Ga₂BaTe₄ (P4/nbm) | r2SCAN+rVV10 | K/G: 1.71 | longitudinal speed of sound: 2.93 km s⁻¹ | transverse elastic wave velocity vt: 1.68 km s⁻¹ | average speed of sound: 1.86 km s⁻¹ | Debye characteristic temperature: 170 K | minimum lattice thermal conductivity κ_min: 0.33 W/(m·K)
Al₃Mn₂ (P1̄) | r2SCAN (remark: metallic, and in good metals electrons carry most of the heat) | K/G: 1.23 | longitudinal speed of sound: 6.68 km s⁻¹ | transverse elastic wave velocity vt: 4.17 km s⁻¹ | average speed of sound: 4.59 km s⁻¹ | Debye characteristic temperature: 566 K | minimum lattice thermal conductivity κ_min: 1.4 W/(m·K)
Ba2Mg4InGa3 (P-4m2) | r2SCAN (remark: metallic, and in good metals electrons carry most of the heat) | K/G: 2.00 | longitudinal speed of sound: 3.85 km s⁻¹ | transverse elastic wave velocity vt: 2.11 km s⁻¹ | average speed of sound: 2.35 km s⁻¹ | Debye characteristic temperature: 233 K | minimum lattice thermal conductivity κ_min: 0.50 W/(m·K)
VCsPS₅ (P1̄) | r2SCAN+rVV10 | K/G: 1.88 | longitudinal speed of sound: 2.69 km s⁻¹ | transverse elastic wave velocity vt: 1.50 km s⁻¹ | average speed of sound: 1.67 km s⁻¹ | Debye characteristic temperature: 168 K | minimum lattice thermal conductivity κ_min: 0.36 W/(m·K)
CoSbS₃ (Pnma) | r2SCAN | K/G: 1.43 | longitudinal speed of sound: 4.43 km s⁻¹ | transverse elastic wave velocity vt: 2.67 km s⁻¹ | average speed of sound: 2.95 km s⁻¹ | Debye characteristic temperature: 330 K | minimum lattice thermal conductivity κ_min: 0.77 W/(m·K)
Ag3Bi3MnSe8 (R-3m) | r2SCAN+rVV10 (remark: metallic, and in good metals electrons carry most of the heat) | K/G: 2.76 | longitudinal speed of sound: 3.38 km s⁻¹ | transverse elastic wave velocity vt: 1.67 km s⁻¹ | average speed of sound: 1.88 km s⁻¹ | Debye characteristic temperature: 191 K | minimum lattice thermal conductivity κ_min: 0.44 W/(m·K)
cubic K₂CsSb | r2SCAN+rVV10 | K/G: 1.45 | longitudinal speed of sound: 2.93 km s⁻¹ | transverse elastic wave velocity vt: 1.76 km s⁻¹ | average speed of sound: 1.94 km s⁻¹ | Debye characteristic temperature: 171 K | minimum lattice thermal conductivity κ_min: 0.31 W/(m·K)
MnH₂S₂O₈ (P2₁/c) | r2SCAN+U | K/G: 1.79 | longitudinal speed of sound: 4.54 km s⁻¹ | transverse elastic wave velocity vt: 2.57 km s⁻¹ | average speed of sound: 2.85 km s⁻¹ | Debye characteristic temperature: 370 K | minimum lattice thermal conductivity κ_min: 1.0 W/(m·K)
Ga₂Rh₄NiSc (P4/mmm) | r2SCAN (remark: metallic, and in good metals electrons carry most of the heat) | K/G: 2.31 | longitudinal speed of sound: 5.65 km s⁻¹ | transverse elastic wave velocity vt: 2.96 km s⁻¹ | average speed of sound: 3.31 km s⁻¹ | Debye characteristic temperature: 411 K | minimum lattice thermal conductivity κ_min: 1.1 W/(m·K)
Ba2CuHgO4 (P4/mmm) | r2SCAN | K/G: 2.83 | longitudinal speed of sound: 3.94 km s⁻¹ | transverse elastic wave velocity vt: 1.93 km s⁻¹ | average speed of sound: 2.17 km s⁻¹ | Debye characteristic temperature: 245 K | minimum lattice thermal conductivity κ_min: 0.63 W/(m·K)
Rh₂RuYC (P4/mmm) | r2SCAN (remark: metallic, and in good metals electrons carry most of the heat) | K/G: 2.29 | longitudinal speed of sound: 6.03 km s⁻¹ | transverse elastic wave velocity vt: 3.17 km s⁻¹ | average speed of sound: 3.54 km s⁻¹ | Debye characteristic temperature: 435 K | minimum lattice thermal conductivity κ_min: 1.2 W/(m·K)
Ti4ZnGa3 (Fmmm) | r2SCAN (remark: metallic, and in good metals electrons carry most of the heat) | K/G: 1.84 | longitudinal speed of sound: 5.90 km s⁻¹ | transverse elastic wave velocity vt: 3.31 km s⁻¹ | average speed of sound: 3.69 km s⁻¹ | Debye characteristic temperature: 442 K | minimum lattice thermal conductivity κ_min: 1.1 W/(m·K)
Y₄CSe₃ (Cmmm) | r2SCAN (remark: metallic, and in good metals electrons carry most of the heat) | K/G: 1.51 | longitudinal speed of sound: 5.43 km s⁻¹ | transverse elastic wave velocity vt: 3.22 km s⁻¹ | average speed of sound: 3.57 km s⁻¹ | Debye characteristic temperature: 378 K | minimum lattice thermal conductivity κ_min: 0.84 W/(m·K)
CrMn₂Se₆ (C2/m) | r2SCAN+rVV10 (remark: metallic, and in good metals electrons carry most of the heat) | K/G: 2.65 | longitudinal speed of sound: 3.22 km s⁻¹ | transverse elastic wave velocity vt: 1.62 km s⁻¹ | average speed of sound: 1.81 km s⁻¹ | Debye characteristic temperature: 195 K | minimum lattice thermal conductivity κ_min: 0.47 W/(m·K)
HfGeTe₃ (Pnma) | r2SCAN+rVV10 | K/G: 1.54 | longitudinal speed of sound: 2.49 km s⁻¹ | transverse elastic wave velocity vt: 1.47 km s⁻¹ | average speed of sound: 1.63 km s⁻¹ | Debye characteristic temperature: 153 K | minimum lattice thermal conductivity κ_min: 0.30 W/(m·K)
PaP₂ (P4/nmm) | r2SCAN (remark: metallic, and in good metals electrons carry most of the heat) | K/G: 1.92 | longitudinal speed of sound: 5.14 km s⁻¹ | transverse elastic wave velocity vt: 2.85 km s⁻¹ | average speed of sound: 3.17 km s⁻¹ | Debye characteristic temperature: 351 K | minimum lattice thermal conductivity κ_min: 0.83 W/(m·K)
ScHo₃O₆ (R3̄) | r2SCAN | K/G: 2.31 | longitudinal speed of sound: 5.83 km s⁻¹ | transverse elastic wave velocity vt: 3.05 km s⁻¹ | average speed of sound: 3.41 km s⁻¹ | Debye characteristic temperature: 423 K | minimum lattice thermal conductivity κ_min: 1.2 W/(m·K)
Al₆YSr (Pmm2) | r2SCAN (remark: metallic, and in good metals electrons carry most of the heat) | K/G: 1.67 | longitudinal speed of sound: 5.74 km s⁻¹ | transverse elastic wave velocity vt: 3.31 km s⁻¹ | average speed of sound: 3.68 km s⁻¹ | Debye characteristic temperature: 395 K | minimum lattice thermal conductivity κ_min: 0.89 W/(m·K)
LiCu₂BP₂O₁₀H₂ (C2/c) | r2SCAN | K/G: 1.40 | longitudinal speed of sound: 6.10 km s⁻¹ | transverse elastic wave velocity vt: 3.69 km s⁻¹ | average speed of sound: 4.08 km s⁻¹ | Debye characteristic temperature: 570 K | minimum lattice thermal conductivity κ_min: 1.7 W/(m·K)
Sn₃Y₄La₂O₂ (I4/mmm) | r2SCAN (remark: metallic, and in good metals electrons carry most of the heat) | K/G: 1.70 | longitudinal speed of sound: 4.71 km s⁻¹ | transverse elastic wave velocity vt: 2.71 km s⁻¹ | average speed of sound: 3.01 km s⁻¹ | Debye characteristic temperature: 303 K | minimum lattice thermal conductivity κ_min: 0.65 W/(m·K)
Sc₅AgSe₈ (F4̄3m) | r2SCAN+rVV10 | K/G: 3.78 | longitudinal speed of sound: 4.44 km s⁻¹ | transverse elastic wave velocity vt: 1.96 km s⁻¹ | average speed of sound: 2.22 km s⁻¹ | Debye characteristic temperature: 226 K | minimum lattice thermal conductivity κ_min: 0.54 W/(m·K)
antiferroelectric NaCN (Pmmn) | r2SCAN | K/G: 1.98 | longitudinal speed of sound: 5.01 km s⁻¹ | transverse elastic wave velocity vt: 2.75 km s⁻¹ | average speed of sound: 3.07 km s⁻¹ | Debye characteristic temperature: 364 K | minimum lattice thermal conductivity κ_min: 0.93 W/(m·K)
PtHfGe (Pnma) | r2SCAN (remark: metallic, and in good metals electrons carry most of the heat) | K/G: 2.18 | longitudinal speed of sound: 4.56 km s⁻¹ | transverse elastic wave velocity vt: 2.43 km s⁻¹ | average speed of sound: 2.72 km s⁻¹ | Debye characteristic temperature: 316 K | minimum lattice thermal conductivity κ_min: 0.80 W/(m·K)
RhLi₃H₄ (Cmcm) | r2SCAN | K/G: 1.58 | longitudinal speed of sound: 5.15 km s⁻¹ | transverse elastic wave velocity vt: 3.01 km s⁻¹ | average speed of sound: 3.34 km s⁻¹ | Debye characteristic temperature: 475 K | minimum lattice thermal conductivity κ_min: 1.4 W/(m·K)